Computed values

Calculations on a (11-20) film of YbZnSn (about 9 Å thick, with Si for the outermost Sn) with DFT-PBEsol yield a mean distance to the nearest neighbour of 2.684 Å, a height between the outermost atoms of 7.077 Å and a distance from a replaced site to the nearest atom of the rest of the film of 2.487 Å.